Simulation summary

amorphous Ge30S48Se22 by r2SCAN+rVV10 (remark: a learned potential made the glass) => mass density 3.119 g/cm³, Young modulus 15.6 GPa, average atomic coordination 2.60, bond length (mean) 2.271 Å, ΔE<sub>f</sub> -0.232 eV/atom
Sn<sub>0.15</sub>As<sub>0.5</sub>Te<sub>0.35</sub> glass by r2SCAN+rVV10 (remark: a learned potential made the glass) => mass density 5.542 g/cm³, Young modulus 24.3 GPa, average atomic coordination 2.90, bond length (mean) 2.710 Å, ΔE<sub>f</sub> 0.0441 eV/atom
amorphous Sb50Ge20Se30 by r2SCAN+rVV10 (remark: a learned potential made the glass) => mass density 5.537 g/cm³, Young modulus 30.1 GPa, average atomic coordination 3.00, bond length (mean) 2.697 Å, ΔE<sub>f</sub> -0.00333 eV/atom
La<sub>0.6</sub>Ti<sub>0.35</sub>Si<sub>0.05</sub>O<sub>1.7</sub> glass by r2SCAN+rVV10 (remark: a learned potential made the glass) => mass density 5.476 g/cm³, Young modulus 87.2 GPa, mean cation coordination number 6.41, bond length (mean) 2.299 Å, ΔE<sub>f</sub> -3.61 eV/atom
Te-As-Ga glass (40 at.% As and 10 at.% Ga, balance Te) by a learned potential => mass density 5.212 g/cm³, atomic density (N) 31.16 atoms/nm³, average coordination number Z 2.715
Ge<sub>0.43</sub>Sb<sub>0.07</sub>Se<sub>0.5</sub> glass by r2SCAN+rVV10 (remark: a learned potential made the glass) => mass density 4.823 g/cm³, Young modulus 27.5 GPa, average atomic coordination 2.98, bond length (mean) 2.514 Å, ΔE<sub>f</sub> -0.118 eV/atom
tantalum silicon yttrium oxynitride glass (Si/(Ta+Si+Y) = 0.37, Y/(Ta+Si+Y) = 0.25, N/(N+O) = 0.4) by a learned potential => mass density 5.760 g/cm³, atomic density (N) 74.00 atoms/nm³, mean cation coordination number 5.188
Sb<sub>0.06</sub>Te<sub>0.67</sub>Se<sub>0.27</sub> glass by r2SCAN+rVV10 (remark: a learned potential made the glass) => mass density 5.526 g/cm³, Young modulus 19.9 GPa, average atomic coordination 2.32, bond length (mean) 2.748 Å, ΔE<sub>f</sub> 0.0779 eV/atom
Ga<sub>0.115</sub>As<sub>0.24</sub>Se<sub>0.645</sub> glass by a learned potential => mass density 4.371 g/cm³, atomic density (N) 34.21 atoms/nm³, average coordination number Z 2.532
Ag<sub>0.2</sub>Ga<sub>0.05</sub>Si<sub>0.25</sub>S<sub>0.5</sub> glass by r2SCAN+rVV10 (remark: a learned potential made the glass) => mass density 3.709 g/cm³, Young modulus 39.9 GPa, average atomic coordination 3.75, bond length (mean) 2.413 Å, ΔE<sub>f</sub> -0.386 eV/atom
amorphous Bi61Ti39 oxide by r2SCAN+rVV10 (remark: a learned potential made the glass) => mass density 7.224 g/cm³, Young modulus 66.3 GPa, mean cation coordination number 5.51, bond length (mean) 2.173 Å, ΔE<sub>f</sub> -2.19 eV/atom
Si<sub>0.5</sub>B<sub>0.36</sub>Al<sub>0.07</sub>P<sub>0.07</sub>O<sub>1.82</sub> glass by r2SCAN+rVV10 (remark: a learned potential made the glass) => mass density 2.132 g/cm³, Young modulus 50.5 GPa, mean cation coordination number 3.66, bond length (mean) 1.548 Å, ΔE<sub>f</sub> -2.76 eV/atom
non-crystalline Co<sub>0.84</sub>Hf<sub>0.16</sub> by r²SCAN (remark: a learned potential made the glass) => mass density 10.43 g/cm³, average atomic coordination 12.5, bond length (mean) 2.608 Å, ΔE<sub>f</sub> -0.0411 eV/atom
amorphous Al54B46 oxide by r2SCAN+rVV10 (remark: a learned potential made the glass) => mass density 2.578 g/cm³, Young modulus 93.9 GPa, mean cation coordination number 3.90, bond length (mean) 1.653 Å, ΔE<sub>f</sub> -2.88 eV/atom
Bi<sub>0.43</sub>Pb<sub>0.37</sub>Ba<sub>0.2</sub>O<sub>1.22</sub> glass by r2SCAN+rVV10 (remark: a learned potential made the glass) => mass density 7.464 g/cm³, Young modulus 29.8 GPa, mean cation coordination number 4.47, bond length (mean) 2.372 Å, ΔE<sub>f</sub> -1.55 eV/atom
Ag<sub>0.1</sub>Ge<sub>0.26</sub>Te<sub>0.27</sub>Se<sub>0.37</sub> glass by r2SCAN+rVV10 (remark: a learned potential made the glass) => mass density 5.313 g/cm³, Young modulus 25.4 GPa, average atomic coordination 3.07, bond length (mean) 2.583 Å, ΔE<sub>f</sub> -0.0726 eV/atom